Computed values

Task: estimate the LAK result for tetragonal Nb<sub>2</sub>O<sub>6</sub>SnSr (P4/mmm) (remark: doubtful: it includes the strain energy of another functional's geometry).
Answer: formation energy -2.49 eV per atom